Calculated properties

Formula & System & Functional & Average nearest-neighbor distance [Å] & Thickness t measured between outermost atomic centres [Å] & Shortest Br–neighbor distance in the first coordination shell [Å] & Distance from Br to its farthest first-shell neighbor [Å] \\
\hline
Ge$_{2}$PBr & nanosheet, in-plane ε$_{xx}$ = ε$_{yy}$ = +2% & GGA-PBEsol & 2.482 & 8.365 & 2.665 & 2.665 \\